DFT results

[r2SCAN's bands and phonons, by Fröhlich's formula] SrBiO2I (#63): Fröhlich α (greater of the electron and hole values) = 4.6